Calculated properties

[r2SCAN+rVV10] amorphous Zn0.4In0.28Sn0.25Ga0.07O1.425 (remark: a learned potential made the glass): density ρ = 6.186 g/cm³, E = 103 GPa, average cation CN = 4.97, average bond distance = 2.051 Å, ΔE_form = -1.71 eV atom⁻¹
[r2SCAN+rVV10] amorphous Zn0.8Al0.15In0.05O1.1 (remark: a learned potential made the glass): density ρ = 5.220 g/cm³, E = 96.8 GPa, average cation CN = 4.17, average bond distance = 1.964 Å, ΔE_form = -1.85 eV atom⁻¹
[r2SCAN+rVV10] amorphous Ge0.13As0.31Se0.56 (remark: a learned potential made the glass): density ρ = 4.327 g/cm³, E = 16.3 GPa, mean number of nearest neighbours = 2.58, average bond distance = 2.418 Å, ΔE_form = -0.0933 eV atom⁻¹
[r2SCAN+rVV10] amorphous Ba0.4B0.34Si0.26O1.43 (remark: a learned potential made the glass): density ρ = 3.940 g/cm³, average cation CN = 5.22, average bond distance = 2.293 Å, ΔE_form = -3.01 eV atom⁻¹
[r2SCAN+rVV10] amorphous Ga0.24Ge0.34Se0.42 (remark: a learned potential made the glass): density ρ = 4.943 g/cm³, E = 49.5 GPa, mean number of nearest neighbours = 3.38, average bond distance = 2.471 Å, ΔE_form = -0.270 eV atom⁻¹
[r2SCAN+rVV10] amorphous hafnium aluminum oxynitride (Al/(Hf+Al) = 0.13, N/(N+O) = 0.35) (remark: a learned potential made the glass): density ρ = 9.214 g/cm³, E = 161 GPa, average cation CN = 5.78, average bond distance = 2.100 Å, ΔE_form = -2.92 eV atom⁻¹
[r2SCAN+rVV10] amorphous Sb0.59Te0.23Se0.18 (remark: a learned potential made the glass): density ρ = 5.858 g/cm³, E = 25.0 GPa, mean number of nearest neighbours = 2.74, average bond distance = 2.834 Å, ΔE_form = -0.00341 eV atom⁻¹
[r2SCAN] amorphous Fe50Co40B10 (remark: a learned potential made the glass): density ρ = 7.961 g/cm³, mean number of nearest neighbours = 12.6, average bond distance = 2.504 Å, ΔE_form = 0.0471 eV atom⁻¹
[r2SCAN+rVV10] amorphous Hf0.82Y0.1La0.08O1.91 (remark: a learned potential made the glass): density ρ = 8.810 g/cm³, E = 139 GPa, average cation CN = 6.48, average bond distance = 2.168 Å, ΔE_form = -3.76 eV atom⁻¹
[r2SCAN+rVV10] amorphous Sn0.8Hf0.2O2 (remark: a learned potential made the glass): density ρ = 7.120 g/cm³, E = 138 GPa, average cation CN = 5.97, average bond distance = 2.079 Å, ΔE_form = -2.13 eV atom⁻¹
[r2SCAN+rVV10] amorphous Ge0.49Se0.3S0.21 (remark: a learned potential made the glass): density ρ = 4.336 g/cm³, E = 32.6 GPa, mean number of nearest neighbours = 2.96, average bond distance = 2.439 Å, ΔE_form = -0.146 eV atom⁻¹
[r2SCAN+rVV10] amorphous silicon boron aluminum lanthanum oxynitride (B/(Si+B+Al+La) = 0.24, Al/(Si+B+Al+La) = 0.18, La/(Si+B+Al+La) = 0.17, N/(N+O) = 0.42) (remark: a learned potential made the glass): density ρ = 3.440 g/cm³, E = 103 GPa, average cation CN = 4.28, average bond distance = 1.911 Å, ΔE_form = -2.25 eV atom⁻¹
[r2SCAN] Zr0.53Cu0.2Ni0.16Ta0.11 glass (remark: a learned potential made the glass): density ρ = 8.218 g/cm³, mean number of nearest neighbours = 12.3, average bond distance = 2.960 Å, ΔE_form = -0.0683 eV atom⁻¹
[r2SCAN+rVV10] amorphous Sn0.46Ga0.35In0.19Ox (remark: a learned potential made the glass): density ρ = 6.276 g/cm³, E = 122 GPa, average cation CN = 5.45, average bond distance = 2.034 Å, ΔE_form = -1.83 eV atom⁻¹
[r2SCAN+rVV10] amorphous Si51Al49 oxide (remark: a learned potential made the glass): density ρ = 2.603 g/cm³, E = 86.5 GPa, average cation CN = 4.19, average bond distance = 1.714 Å, ΔE_form = -3.04 eV atom⁻¹
[a learned potential] amorphous Ge20Ga12Se47.6Te20.4: density ρ = 4.628 g/cm³, atomic density = 32.21 atoms/nm³, mean number of nearest neighbours per atom = 2.746